Calculated properties

r²SCAN+rVV10 gives InSb(111)A (F-43m) on a Ba3P2O8(0001) (R-3m) substrate a potential step due to the interface dipole of 2.27 eV.

r²SCAN + SOC predicts that HfFe4Al8 [I4/mmm] has an orbital magnetic moment of hafnium with spins along c of -0.024 μB, an orbital magnetic moment of iron with spins along c of 0.050 μB, a Hf orbital moment for magnetization along the a axis of -0.034 μB and a Fe orbital moment for magnetization along the a axis of 0.049 μB.